Compound  Space group  System  Theory  Remark  Result  measured
orthorhombic YCo2Ge2  Cmme  Al substitutional on Co (5-fold site), 1 in every 12 substituted  hybrid DFT (HSE06)  -  substitution energy -0.1 eV  -
NbAu4  -  (0001)-oriented film, ~12 Å thick ({111} of the parent cubic lattice), outermost Au replaced by Hg  DFT (r2SCAN)  -  DOS near E_F (about ±0.2 eV) 0.613 states/eV per atom  -
wurtzite ZnS  -  vanadium substitutional on Zn, 1 in every 24 substituted  SOGGA  -  cell spin magnetic moment 3.005 μB; maximum site-projected spin moment 2.402 μB  -
tetragonal CaAu2GaGe  P4/nmm  neutral Au-on-Ge antisite, 30-atom host supercell  hybrid DFT (HSE06)  -  DOS near E_F (about ±0.4 eV) 0.349 states/eV per atom  -
AcTlSe2  R-3m  (11-20) surface, 13.5 Å film  DFT (r2SCAN)  -  electron affinity χ 2.2 eV  -
Rb2CdGe  Cmcm  Si substituting for Ge, 1 in 8  M05  -  computed largest eigenvalue gap in the neighborhood of the Fermi level 1.509 eV; computed E_gap (HOMO-LUMO) 1.509 eV  -
B2 GdAl  Pm-3m  -  DFT (r2SCAN)  -  DOS near E_F (about ±0.2 eV) 0.409 states/eV per atom; mean carrier speed at the Fermi energy 5.114 10⁵ m/s; spin polarization ratio near the Fermi energy 1.54 %; maximum site-projected spin moment 6.868 μB  -
D022 TaAl3  I4/mmm  Bi substituting for Al (site 1 of 2), 1 in 27  DFT (LDA)  doubtful: it includes the strain energy of another functional's geometry  substitution energy 3.3 eV  -
CuCoCr4S8  F-43m  neutral Cu interstitial, 28-atom cell  PBEsol+DMFT  -  largest lasting magnetic moment of any d shell in the paramagnetic regime 3.082 μB; instantaneous d-shell moment (maximum over sites) 3.324 μB  -
cubic Ti4Cu3O12  Im-3  neutral Cu vacancy, 38-atom host supercell  DFT (r2SCAN)  -  DOS near E_F (about ±0.4 eV) 0.463 states/eV per atom  -
monoclinic Tl4SiS4  Cc  -  WC  -  computed largest eigenvalue gap in the neighborhood of the Fermi level 1.789 eV; computed E_gap (HOMO-LUMO) 1.789 eV  Tl4SiS4 (phase not stated): band gap = 2.2 eV
Ag2In5Sn  Cm  (010) surface, 6.4 Å film  HSEsol  doubtful: it includes the strain energy of another functional's geometry  surface energy γ 0.4 J m-2  -
cubic K2SBr6  Fm-3m  -  DFT-PBEsol  -  ΔE_f -1.0 eV per atom  -
Hf2Pt9Sb  P4/mmm  -  WC  -  DOS near E_F (about ±0.4 eV) 0.417 states/eV per atom  -
Y6Si2CI6  C2/m  -  rev-vdW-DF2  -  atomic volume 30 Å³ per atom  -
FeNi2  P-62m  (10-10) surface, 11.7 Å film  hybrid DFT (HSE06)  doubtful: the cells may be in different spin or electronic states, so their differences needn't come from the stated change  DOS near E_F (about ±0.2 eV) 0.342 states/eV per atom; spin polarization ratio near the Fermi energy -30.98 %; maximum site-projected spin moment 3.346 μB  -